crystal; space group; theory; remark; result
AsSTe; P21/c, no. 14; r²SCAN+D4; -; total magnetic moment per atom 0.00 μ_B/atom
TiTc2Ga; Fm-3m; r2SCAN; -; atomic volume 14.4 Å^3/atom
MnPdRh; I4mm, no. 107; r2SCAN; -; formation enthalpy -0.28 eV per atom
Br2Ni2Se; P-3m1, no. 164; HSE06+D3; -; theoretical bandgap energy 2.30 eV
Li2SnTe2; P-3m1; HSE06; -; theoretical smallest direct gap 1.15 eV
Cl4Cs2MoO2; Imm2, no. 44; PBE; -; "theoretical density 3.19 g/cm³; energy relative to competing phases -24 meV/atom; cohesive energy E_c 3.94 eV per atom"
Gd3KS5; C2/m, no. 12; PBE; -; total magnetic moment per atom 0.00 μ_B/atom
CrCs2S2; Ibam, no. 72; r²SCAN+rVV10; -; atomic volume 31.8 Å^3/atom
Cs3ScF6; P21/c; r2SCAN; -; formation enthalpy -3.55 eV per atom
AlHIn2Te4; Cm, no. 8; r2SCAN; -; theoretical bandgap energy 1.14 eV
Br6MoV; P42/m, no. 84; r2SCAN; the magnetic order is undecided; "maximum on-site magnetic moment 2.10 μB; spontaneous magnetization 0.05 T; energy gain of the FM state over the most stable alternative spin configuration -30 meV per magnetic atom"
Cl3CrK; I4/mcm, no. 140; r²SCAN+U; -; atomic volume 24.8 Å^3/atom